Simulation summary

amorphous In-Ga-Zn-O (In:Ga:Zn = 3:1:1), Zn atom (bonded to 5 O; to 4 O without the defect; 3.72 Å from the defect) at an O vacancy holding one H (charge +1; as H on metal; the missing O was bonded to 2 In and 1 Zn; nearest metals In at 1.8 Å, Zn at 1.9 Å, In at 2.1 Å, In at 3.3 Å and Zn at 3.4 Å) by r²SCAN (remark: not checked against measurements; a learned potential made the glass; includes a lasting rearrangement of the glass; without the cell's charged background, about 0.2 eV higher per unit of positive charge; with the core hole its sign may differ) → initial-state Zn 1s core-level binding energy shift relative to the Zn average in the defect-free film -0.12 eV, Zn 1s binding energy shift in the initial-state approximation, relative to the same atom without the defect 0.04 eV
one iron atom on an unsupported 1H-phase TaS2 monolayer with one sulfur vacancy on the upper side by RPBE on rev-vdW-DF2 geometries (remark: not checked against measurements) → energy barrier for penetration through the sheet from above, measured from the landing site 1.88 eV, energy barrier for penetration through the sheet from below, measured from the landing site 1.97 eV
amorphous In-Ga-Zn oxide (In:Ga:Zn = 1:3:2), O atom (bonded to 1 In and 2 Ga; 3.96 Å from the defect) at an O vacancy holding one H (charge +1; as H on metal; the missing O was bonded to 3 Ga; nearest metals Ga at 1.7 Å, Ga at 1.9 Å, Ga at 2.0 Å, Zn at 3.5 Å and Zn at 3.5 Å) by LAK on r2SCAN geometries (remark: such values missed their lab check; a learned potential made the glass) → ¹⁷O NMR quadrupolar coupling parameter C_Q 5.05 MHz
(0001) face of beta-Si3N4 carrying 6.0 NH2 sites and 6.0 NH sites per nm², band of the symmetric N-H stretch of weakly hydrogen-bonded NH2 bonded to Si (2 modes per cell) at the reacting site before the step N-H* + SiMe3Cl → N-SiMe3* + HCl, 1.5 nm² cell by GGA-PBEsol (remark: not checked against measurements; rough, from few k-points) → integrated IR absorption intensity per cell, summed over both in-plane polarisations 510 km/mol
Sc4Ir7Si6 in Im-3m, r2SCAN structure by r²SCAN → average carrier speed at the Fermi level 3.51 ×10⁵ m/s
OsAl in Pm-3m, Al on Os's site paired with one Os vacancy by GGA-PBEsol (remark: not checked against measurements) → complex binding energy (energy released on pairing) for Os vacancy and Al on Os's site 0.16 eV
aluminium nitride in P63mc, hexagonal, I1-type BSF on (0001), under 3% compressive strain along the plane's normal, counting the work against that constant stress by r²SCAN (remark: not checked against measurements) → planar fault energy 158 mJ/m²
SiMe3F adsorbed on Ru(0001), with a quarter layer of O in hcp hollows (2×2), coverage 0.99 per nm², intact by rev-vdW-DF2 (remark: not checked against measurements) → adsorption energy (negative if bound) -0.67 eV